First-principles data

Sr<sub>2</sub>HfO<sub>4</sub> (space group I4/mmm, no. 139), under 15 GPa by DFT (r2SCAN) → elastic stiffness coefficient c<sub>33</sub> 359.3 GPa, elastic stiffness coefficient c<sub>44</sub> 64.61 GPa, Voigt-Reuss-Hill Poisson ratio ν<sub>VRH</sub> 0.299, polycrystalline longitudinal sound velocity 6.713 km s⁻¹, shear sound speed (polycrystalline) 3.593 km s⁻¹, Debye temperature Θ<sub>D</sub> from the average sound velocity 497.4 K
CaAuGa<sub>3</sub> (space group I4mm, no. 107) by DFT (PBEsol) → elastic stiffness coefficient c<sub>33</sub> 117.0 GPa, elastic stiffness coefficient c<sub>44</sub> 28.41 GPa, Voigt-Reuss-Hill Poisson ratio ν<sub>VRH</sub> 0.339, polycrystalline longitudinal sound velocity 3.708 km s⁻¹, shear sound speed (polycrystalline) 1.829 km s⁻¹, Debye temperature Θ<sub>D</sub> from the average sound velocity 226.9 K
Y3PdAg2 (space group P4/mmm) by DFT (r2SCAN) → elastic stiffness coefficient c<sub>33</sub> 115.7 GPa, elastic stiffness coefficient c<sub>44</sub> 31.02 GPa, Voigt-Reuss-Hill Poisson ratio ν<sub>VRH</sub> 0.322, polycrystalline longitudinal sound velocity 4.141 km s⁻¹, shear sound speed (polycrystalline) 2.120 km s⁻¹, Debye temperature Θ<sub>D</sub> from the average sound velocity 248.5 K
Cu4SnSb (space group P4mm) by DFT (PBEsol) → elastic stiffness coefficient c<sub>33</sub> 194.5 GPa, elastic stiffness coefficient c<sub>44</sub> 38.83 GPa, Voigt-Reuss-Hill Poisson ratio ν<sub>VRH</sub> 0.327, polycrystalline longitudinal sound velocity 4.339 km s⁻¹, shear sound speed (polycrystalline) 2.200 km s⁻¹, Debye temperature Θ<sub>D</sub> from the average sound velocity 294.0 K
Ba<sub>4</sub>PTe<sub>2</sub>Br (space group I4/mmm, no. 139) by DFT (PBEsol) → elastic stiffness coefficient c<sub>33</sub> 55.41 GPa, elastic stiffness coefficient c<sub>44</sub> 10.89 GPa, Voigt-Reuss-Hill Poisson ratio ν<sub>VRH</sub> 0.270, polycrystalline longitudinal sound velocity 3.311 km s⁻¹, shear sound speed (polycrystalline) 1.859 km s⁻¹, Debye temperature Θ<sub>D</sub> from the average sound velocity 181.4 K
Cr<sub>2</sub>Ga<sub>2</sub>Se<sub>5</sub> (space group P-3m1, no. 164) by DFT (LDA) → elastic stiffness coefficient c<sub>33</sub> 66.12 GPa, elastic stiffness coefficient c<sub>44</sub> 14.99 GPa, largest on-site spin moment 3.240 Bohr magnetons, magnetocrystalline anisotropy energy (MAE, easy axis positive) 0.030 meV/atom, MAE density (easy axis if positive) 0.234 MJ/m³, orbital magnetic moment μ<sub>L</sub> of the most magnetic species 0.002 Bohr magnetons
W<sub>3</sub>TaS<sub>6</sub>Se<sub>2</sub> (space group P3m1, no. 156) by rVV10 → elastic stiffness coefficient c<sub>33</sub> 58.90 GPa, elastic stiffness coefficient c<sub>44</sub> 11.88 GPa, Voigt-Reuss-Hill Poisson ratio ν<sub>VRH</sub> 0.254
Zr<sub>5</sub>Au<sub>3</sub> (space group P4/mmm, no. 123) by DFT (PBEsol) → elastic stiffness coefficient c<sub>33</sub> 158.2 GPa, elastic stiffness coefficient c<sub>44</sub> 64.68 GPa, Voigt-Reuss-Hill Poisson ratio ν<sub>VRH</sub> 0.365, polycrystalline longitudinal sound velocity 4.190 km s⁻¹, shear sound speed (polycrystalline) 1.932 km s⁻¹, Debye temperature Θ<sub>D</sub> from the average sound velocity 238.1 K
Cs<sub>2</sub>InF<sub>5</sub> (space group P4/mmm, no. 123) by DFT (PBEsol) → elastic stiffness coefficient c<sub>33</sub> 92.66 GPa, elastic stiffness coefficient c<sub>44</sub> 8.66 GPa, Voigt-Reuss-Hill Poisson ratio ν<sub>VRH</sub> 0.279, polycrystalline longitudinal sound velocity 2.886 km s⁻¹, shear sound speed (polycrystalline) 1.598 km s⁻¹, Debye temperature Θ<sub>D</sub> from the average sound velocity 186.4 K
TiNi<sub>6</sub>Si (space group P4/mmm, no. 123) by hybrid DFT (HSE06) → elastic stiffness coefficient c<sub>33</sub> 316.1 GPa, elastic stiffness coefficient c<sub>44</sub> 143.3 GPa, Voigt-Reuss-Hill Poisson ratio ν<sub>VRH</sub> 0.292, polycrystalline longitudinal sound velocity 6.686 km s⁻¹, shear sound speed (polycrystalline) 3.625 km s⁻¹, Debye temperature Θ<sub>D</sub> from the average sound velocity 544.1 K
Na<sub>3</sub>CrBr<sub>6</sub> (space group P-31c, no. 163) by DFT (PBEsol) → elastic stiffness coefficient c<sub>33</sub> 25.20 GPa, elastic stiffness coefficient c<sub>44</sub> 7.36 GPa, largest on-site spin moment 2.766 Bohr magnetons, Voigt-Reuss-Hill Poisson ratio ν<sub>VRH</sub> 0.333, polycrystalline longitudinal sound velocity 2.703 km s⁻¹, shear sound speed (polycrystalline) 1.353 km s⁻¹
LiZnIn<sub>2</sub> (space group R-3m, no. 166) by DFT (PBEsol) → elastic stiffness coefficient c<sub>33</sub> 91.87 GPa, elastic stiffness coefficient c<sub>44</sub> 14.90 GPa, Voigt-Reuss-Hill Poisson ratio ν<sub>VRH</sub> 0.368, polycrystalline longitudinal sound velocity 3.056 km s⁻¹, shear sound speed (polycrystalline) 1.397 km s⁻¹, Debye temperature Θ<sub>D</sub> from the average sound velocity 172.0 K
Nb<sub>5</sub>WCr<sub>4</sub> (space group P4/mmm, no. 123) by DFT (PBEsol) → elastic stiffness coefficient c<sub>33</sub> 384.0 GPa, elastic stiffness coefficient c<sub>44</sub> 42.70 GPa, Voigt-Reuss-Hill Poisson ratio ν<sub>VRH</sub> 0.367, polycrystalline longitudinal sound velocity 5.714 km s⁻¹, shear sound speed (polycrystalline) 2.619 km s⁻¹, Debye temperature Θ<sub>D</sub> from the average sound velocity 357.7 K
YSc<sub>2</sub>As<sub>3</sub> (space group I4/mmm, no. 139) by DFT (PBEsol) → elastic stiffness coefficient c<sub>33</sub> 209.4 GPa, elastic stiffness coefficient c<sub>44</sub> 40.08 GPa, Voigt-Reuss-Hill Poisson ratio ν<sub>VRH</sub> 0.240, polycrystalline longitudinal sound velocity 5.546 km s⁻¹, shear sound speed (polycrystalline) 3.244 km s⁻¹, Debye temperature Θ<sub>D</sub> from the average sound velocity 386.6 K
CaIr2Pb7 (space group I4/mmm) by DFT (r2SCAN) → elastic stiffness coefficient c<sub>33</sub> 84.26 GPa, elastic stiffness coefficient c<sub>44</sub> 11.27 GPa, Voigt-Reuss-Hill Poisson ratio ν<sub>VRH</sub> 0.389, polycrystalline longitudinal sound velocity 2.698 km s⁻¹, shear sound speed (polycrystalline) 1.149 km s⁻¹, Debye temperature Θ<sub>D</sub> from the average sound velocity 130.1 K
PtAl5 (space group P-3m1), on the lattice of NiAl5 by DFT (r2SCAN) → elastic stiffness coefficient c<sub>33</sub> 269.7 GPa, elastic stiffness coefficient c<sub>44</sub> 50.24 GPa, Voigt-Reuss-Hill Poisson ratio ν<sub>VRH</sub> 0.331, polycrystalline longitudinal sound velocity 6.071 km s⁻¹, shear sound speed (polycrystalline) 3.051 km s⁻¹, Debye temperature Θ<sub>D</sub> from the average sound velocity 416.2 K